Computed values

DFT (r2SCAN) predicts that FrLuSe2 [No. 166] (biaxial ε_∥ = +0.8%, (10-10) plane) has a volume of 32.4 Å³ per atom.
hybrid DFT (HSE06) predicts that Hf3NbCN3 [No. 71] (lattice parameters set to Hf3ZrCN3 values) has a calculated band gap of 0.00 eV.
PET-OMat-S+D3(BJ) (machine-learned potential) gives Cs2Na2HgP2 [No. 166] (remark: without LO-TO splitting) a top optical phonon of 333 cm⁻¹.
DFT (PBEsol) predicts that BaYAgSe3 [No. 63] has an energy of formation of -1.58 eV per atom.
DFT (r2SCAN) predicts that V3Au2 [No. 139] has a volume of 14.8 Å³ per atom.
DFT (r2SCAN) gives RbK2OCl [No. 127] a volume of 27.9 Å³ per atom.
LDA (VWN) gives Pd3GeSi2 [No. 123] a calculated band gap of 0.00 eV.
DFT (r2SCAN) predicts that B11 TiAu [P4/nmm] (+1.6% uniaxial strain along [001]) has a lowest optical phonon at the zone centre (negative if imaginary) of 98.01 cm⁻¹.